Computed values

HSE06@PBE predicts that a (010) slab of ordered Na0.5Li0.5S in C2/m, #12 (4.6 Å film) has a calculated band gap of 2.97 eV.
HSE06@PBE gives ordered WTe1.5S0.5 in Cm, #8 a calculated band gap of 1.24 eV.
DFT (PBEsol) predicts that a (010) slab of NaNO2 in Imm2, #44 (8.1 Å film) has a calculated band gap of 1.77 eV. Measurements on bulk NaNO2 (Imm2) find an optical gap of 3.14 eV (single crystal, 298 K, approximate, optical absorption edge).
hybrid DFT (HSE06) gives the (100) surface of PbSbO2Cl in Cmcm (8.5 Å film) a calculated band gap of 2.13 eV.
DFT (PBEsol) gives a (110) slab of MgO (about 12 Å thick, with Cu for the outermost Mg) a calculated band gap of 0.00 eV.
HSE06@PBE predicts that a free-standing 2D crystal of ordered InSe0.75S0.25 in Cm, #8 (1 layer) has a calculated band gap of 2.39 eV.
revPBE predicts that the (001) surface of rock-salt YSb in Fm-3m (12.4 Å film) has a calculated band gap of 0.00 eV.
PBE+rVV10L predicts that the (100) surface of C54 TiGe2 in Fddd (5.0 Å film) has a calculated band gap of 0.00 eV. In the lab, bulk TiGe2 (Fddd) shows a band gap of 0 eV (metallic, no gap).
PBE0@PBE gives a (110) slab of HfSiO4 in F-43m, #216 (8.7 Å film) a calculated band gap of 3.23 eV. As measured, bulk HfSiO4 (amorphous) has a band gap of 6.0 eV.
PBE0@PBE predicts that a (100) slab of theta-Al2O3 in C2/m, #12 (17.4 Å film) has a calculated band gap of 6.77 eV. Experiment gives bulk Al2O3 (θ, C2/m) a band gap of 7.4 eV.
DFT (PBE) gives a (001) slab of alpha-cristobalite SiO2 in P41212, #92 (7.1 Å film) a calculated band gap of 3.54 eV. Measurements on bulk SiO2 (α-quartz, P3121) find a band gap of 8.9 eV.
DFT (PBEsol) gives Ca2PtZn in Amm2, #38 a calculated band gap of 0.00 eV.